First-principles data

SrMgPdSi₂ (#22) by PET-OMat-S (machine-learned potential) -> volume 20 A^3/atom
Y₂Si₃Al₃ (#47) by HSE12s -> volume 18 A^3/atom